DFT results

tetragonal TaW2Mo3 (I4/mmm, #139); GGA-PBEsol; average DOS within approximately ±0.4 eV of the Fermi level 0.466 states/eV per atom; G_VRH 131.5 GPa; Hill Young's modulus EH 341.6 GPa; elastic tensor component C11 452.7 GPa; elastic tensor component C12 227.2 GPa; elastic tensor component C13 174.0 GPa
tetragonal ordered La2Ni3AuSi0.5Ge3.5 (I-42m, #121); GGA-PBEsol; average DOS within approximately ±0.4 eV of the Fermi level 0.564 states/eV per atom; G_VRH 57.70 GPa; Hill Young's modulus EH 149.9 GPa; elastic tensor component C11 175.1 GPa; elastic tensor component C12 91.50 GPa; elastic tensor component C13 99.42 GPa
monoclinic ordered Sc2MnFeSi1.5Ge0.5 (Pm, #6), under biaxial strain of -3% in the (010) plane; GGA-PBEsol; average DOS within approximately ±0.4 eV of the Fermi level 0.865 states/eV per atom; spin polarization near EF -31.87 %; maximum site-projected spin moment 1.880 μ_B; strain energy per atom 6.292 meV/atom; ⟨σ∥⟩ (tension positive) -1.543 GPa
orthorhombic Ti3Ir2NiIn2Si (Ama2, #40); r2SCAN meta-GGA; average DOS within approximately ±0.4 eV of the Fermi level 0.409 states/eV per atom; relative energy vs. Amm2 ordering 31.87 meV/atom
PtNi8CuSn2 (P3m1); r2SCAN+rVV10; average DOS within approximately ±0.4 eV of the Fermi level 1.053 states/eV per atom
trigonal InSb4Te7 (P-3m1, #164); r2SCAN+rVV10; average DOS within approximately ±0.4 eV of the Fermi level 0.233 states/eV per atom
monoclinic Ir2Co8NiPt (C2, #5); GGA-PBEsol; average DOS within approximately ±0.4 eV of the Fermi level 1.326 states/eV per atom; spin polarization near EF -29.64 %; maximum site-projected spin moment 1.700 μ_B
tetragonal WMnFeGa (P4222, #93); AM05; average DOS within approximately ±0.4 eV of the Fermi level 0.604 states/eV per atom; relative energy vs. F-43m ordering 46.83 meV/atom
orthorhombic ScGeTe4 (Cmc21, #36), at p = 6 GPa; DFT-LDA; average DOS within approximately ±0.4 eV of the Fermi level 0.394 states/eV per atom
monoclinic Zr2TiPtSe8 (P2/m, #10), at p = 4 GPa; r2SCAN+D3(BJ); average DOS within approximately ±0.4 eV of the Fermi level 0.187 states/eV per atom
Zr2TiCo3Cu6 (Fmmm), +1.6% biaxial strain in the (001) plane; r2SCAN+rVV10; average DOS within approximately ±0.4 eV of the Fermi level 0.353 states/eV per atom; strain energy per atom 4.601 meV/atom; ⟨σ∥⟩ (tension positive) 3.684 GPa
monoclinic CeY3Rh4P4 (C2, #5), under biaxial strain of -1% in the (001) plane; HSE06 hybrid DFT (remark: doubtful: the average over energy may be far from the value at the Fermi level itself, and can even change the other way); average DOS within approximately ±0.4 eV of the Fermi level 0.447 states/eV per atom